| Compound | Space group | Case | Functional | Remark | Result |
|---|---|---|---|---|---|
| CH3* on Al-terminated RuAl(100) | - | - | rev-vdW-DF2 | - | ΔE_ZPE upon adsorption 0.13 eV; q_ads (Bader) -0.80 e; adsorption-induced work function change at a coverage of one adsorbate per 1.07 nm² 0.37 eV; highest harmonic wavenumber of the adsorbate 2967 cm-1 |
| AlH(CH3)2* dissociation to AlH(CH3)* and CH3* on Al–Ni-terminated NiAl(110) with an adlayer of 12.8 Al atoms nm⁻² | - | supercell area of 0.94 nm² | harmonic transition-state theory on rev-vdW-DF2 | this method missed its lab check on clean surfaces' barriers; the surface itself rearranges | log10(kf/s⁻¹) at 200 °C 9.9; log10(kf/s⁻¹) at 300 °C 10.3; log10(kf/s⁻¹) at 400 °C 10.7; log10 of the probability of reaction per surface impingement from the gas at 300 °C 0.0 |
| amorphous-phase In2O3 | - | O atom (bonded to 4 In at 2.10 to 2.53 Å), pristine structure from quench run 1 | r2SCAN meta-GGA | such values missed their lab check; a learned potential made the glass | ¹⁷O C_Q 4.76 MHz; EFG asymmetry parameter η 0.57 |
| gaseous AlMe(SH)⁺ | - | singlet, cation of: methyl(sulfanyl)aluminium | ωB97X-D3(BJ) | - | Al Hirshfeld charge 0.88 e; methyl ligand charge (Hirshfeld) 0.04 e; Hirshfeld charge on the SH ligand 0.08 e |
| reaction Ru(dmpd)2* + H* → Ru(dmpd)* + Hdmpd* on Ru(0001) | - | Hdmpd: 2,4-dimethyl-1,3-pentadiene, dmpd: 2,4-dimethylpentadienyl | RPBE//rev-vdW-DF2 | the saddle is only one stage's, and another may be higher; DFT didn't follow the whole path | Ea relative to separately adsorbed reactants 1.27 eV |
| gaseous NiBr | - | name: nickel monobromide | ωB97M-V//ωB97X-D3(BJ) | - | Ni 3d contribution to the orbital from which the electron is removed in vertical ionisation 55 %; Br 4p contribution to the orbital from which the electron is removed in vertical ionisation 44 %; r_rms of the orbital vacated on vertical ionisation 1.5 angstrom |
| B2 YCd | Pm-3m, cubic | structure optimized with r2SCAN | PBEsol + Boltzmann transport with a constant relaxation time | the same calculation in r2SCAN missed its lab check on Hall coefficients for a constant mean free path | ordinary Hall coefficient for ωcτ ≪ 1 at 295 K (RH < 0 for electrons) 2.36 ×10⁻¹⁰ m³/C |
| clean (10-10)-oriented GaN surface | - | reaction Si (adatom) + Ga (top layer) → Si (top layer) + Ga (adatom) (an adatom's exchange into the top layer), 1.32 nm² supercell | HSE06-D3(BJ)//r²SCAN+rVV10 | not checked against measurements | activation energy Ea 0.95 eV; barrier for the reverse reaction 2.56 eV |
| oxygen interstitial in melt-quenched amorphous InGaZnO4 (270 K/ps) | - | at a site where it rests at charge 0 as a peroxide ion, with O bonded to Ga at 2.10 Å, In at 2.19 Å, Ga at 2.28 Å, and O bonded to In at 2.22 Å, In at 2.24 Å | DD-PBE0 | a learned potential made the glass; not checked against measurements, and a related check on crystals missed; a single hole may be bound too weakly; one site in one model; includes a lasting rearrangement of the glass | defect correlation energy U_eff -0.45 eV |
| Nb2N | P-31m, trigonal | Al_N defect, most stable of the symmetry-inequivalent sites | optB86b-vdW on r²SCAN geometries | not checked against measurements | Al impurity formation energy, referenced to bulk Al and N2 6.71 eV |
| (N2)_i in amorphous In–Ga–Zn–O (In:Ga:Zn = 2:1:1) | - | site beside a cavity, molecular N2 when q = 0, metal-bonded through only one N, N–Zn bond length 2.24 Å, n-type limit with EF at the CBM, vs. N2 gas | r2SCAN meta-GGA | a learned potential made the glass; not checked against measurements; without dispersion; one site in one model | formation energy in charge state 0 1.13 eV |
| diamond cubic Si | Fd-3m | C on Si's site next to interstitial O, charge 0, Cs symmetry, local vibrational mode: the 4th highest of 5 | r2SCAN meta-GGA | - | change in harmonic vibrational frequency upon ¹⁸O labeling of the ¹⁶O atom of the defect -0.8 cm-1; change in harmonic wavenumber when the defect's carbon-12 atom is replaced by carbon-13 -9.0 cm-1 |
| NO_ads → N_ads + O_ads on tetragonal-phase WSi2(112), Si-terminated | - | - | r²SCAN+rVV10//rev-vdW-DF2 | not checked against measurements; the surface itself rearranges | ΔE of reaction with adsorbates at infinite separation -2.85 eV |
| vitreous Al2O3 | - | reaction Al-O + NH3 → Al-NH2 + H-O of one molecule with one Al-O bond, one typical site: 1.91 Å bond, attacked Al with 5 O neighbors, leaving O with 4 Al neighbors, angles to the bond 91°, 92° and 156° | rev-vdW-DF2 on r²SCAN+rVV10 geometries | not checked against measurements; a learned potential made the glass; other bonds change too; the search is unsure in glasses with a metal; the starting state may be no true minimum | insertion energy of the intact molecule from the gas phase to a site beside the bond in the empty glass 0.98 eV |
| p-OSG (SiCOH) with 2 CH3 per 3 Si (cell composition Si27C18O45H54) | - | one Cl2 molecule, most favorable site in one cell, center to nearest glass atom 2.5 Å before insertion, shortest contact after insertion 2.86 Å for Cl–H | r²SCAN on r²SCAN+rVV10 geometries | not checked against measurements; the glass is a bond-switching model; for the intact gas, which may also react with the glass | E_sol (vs. free gas, < 0 if bound) -0.18 eV |
| single iridium adatom on tantalum (110) subjected to 3% in-plane biaxial compression | - | - | transition-state theory on PBEsol with r²SCAN+rVV10's prefactor | not checked against measurements | hopping rate per path in the easiest direction at 25 °C 0.50 s⁻¹; hopping rate per path in the easiest direction at 100 °C 160 s⁻¹; hopping rate per path in the easiest direction at 250 °C 110000 s⁻¹; hopping rate per path in the easiest direction at 400 °C 4.2e+06 s⁻¹ |
| adsorbed InCl3 on hydroxylated anatase-TiO2(001), 4.7 terminal OH/nm² | - | adsorbed without dissociation, 0.78/nm² | rev-vdW-DF2//r²SCAN+rVV10 | not checked against measurements; the real surface's reconstruction is left out; counts from the monomer, though the vapour can be largely dimers | E_ads (negative for stable adsorption) -1.49 eV |
| Ti2AlC | P63/mmc, hexagonal | Cu diffusing interstitially | HSE06 on r²SCAN geometries | not checked against measurements; a hybrid on so coarse a k-mesh is unreliable in a metal | in-plane migration barrier, (001) plane 0.64 eV |
| gas-phase reaction H2O + Si(O)(OSiH3)2 → Si(OH)2(OSiH3)2 | - | second reactant: a molecular model of a silanone, which is an Si=O; surface modeled: silica | collision theory for hard spheres 5 Å across | not checked against measurements; no saddle was found, and the real rate may be far lower | common logarithm of an upper bound on the second-order rate coefficient in cm³ molecule⁻¹ s⁻¹ at 100 °C in the infinite-pressure limit -9.3; common logarithm of an upper bound on the second-order rate coefficient in cm³ molecule⁻¹ s⁻¹ at 200 °C in the infinite-pressure limit -9.2; common logarithm of an upper bound on the second-order rate coefficient in cm³ molecule⁻¹ s⁻¹ at 300 °C in the infinite-pressure limit -9.2; common logarithm of an upper bound on the second-order rate coefficient in cm³ molecule⁻¹ s⁻¹ at 400 °C in the infinite-pressure limit -9.1 |
| a-SiO2 after densification | - | one NO molecule | transition-state theory on PBE0-D3(BJ) on r²SCAN+rVV10 geometries | not checked against measurements; the glass is a bond-switching model; the search can miss sites where the gas takes an electron or reacts; uncertain by an order of magnitude or more; a real film may be far more permeable; in some cells a lower path may be missing | base-10 logarithm of the dilute-gas permeability P in mol/(m s Pa) at 25 °C, median across 5 cells -45.8; base-10 logarithm of the dilute-gas permeability P in mol/(m s Pa) at 200 °C, median across 5 cells -34.7; base-10 logarithm of the dilute-gas permeability P in mol/(m s Pa) at 400 °C, median across 5 cells -29.0; base-10 logarithm of the dilute-gas permeability P in mol/(m s Pa) at 900 °C, median across 5 cells -23.1 |
| indium zinc oxide (amorphous, 1 In per 1 Zn) | - | Zn atom (bonded to 4 O; 2.49 Å from the defect) at interstitial H (charge -1; as a hydroxyl; nearest metals Zn at 2.4 Å, Zn at 2.5 Å, In at 2.5 Å, In at 2.6 Å and In at 2.7 Å) | LAK on r²SCAN geometries | such values missed their lab check; a learned potential made the glass; it may ionize in a larger cell; metals trap two of the electrons, and in HSE06 such forms are almost never as stable as charge +1; includes a lasting rearrangement of the glass | ⁶⁷Zn quadrupolar coupling constant C_Q 51.7 MHz |
| NHNH(a) → NHN(a) + H(a) on the Rh(111) facet | - | - | harmonic transition-state theory on RPBE//rev-vdW-DF2 | - | log10(kf/s⁻¹) at 200 °C 5.5; log10(kf/s⁻¹) at 300 °C 6.8; log10(kf/s⁻¹) at 400 °C 7.8; log10 of the site-normalized backward rate constant in s⁻¹ at unit coverages, 300 °C 3.1; log10 of the probability of reaction per surface impingement from the gas at 300 °C -1.3 |
| a-In–Ga–Zn–O with cation ratio In:Ga:Zn = 3:1:2 | - | In atom (bonded to 6 O at 2.06 to 2.39 Å), pristine structure from quench run 7 | r2SCAN meta-GGA | such values missed their lab check, which had only other elements; a learned potential made the glass | C_Q(¹¹⁵In) -261 MHz; EFG asymmetry parameter η 0.35 |
| one Mn atom on suspended single-layer 1H-TaS2 with one O substituting for S on the upper side | - | adsorption site on approach from below | rev-vdW-DF2 | the spin state depends on the k-mesh | Hirshfeld spin population of Mn, N↑ − N↓ 3.50 Bohr magnetons; M_tot 4.2 Bohr magnetons |